First-principles data

We ran r2SCAN on hcp-Ru STGB (202̄1)[12̄10] with Zr solute (most favorable segregation site, 1 solute per 0.72 nm²) and found that its shortest Zr-Ru distance from the solute is 2.73 Å, its Bader charge of the Zr solute is 1.62 e and its Voronoi volume of the Zr solute is 15.6 Å³.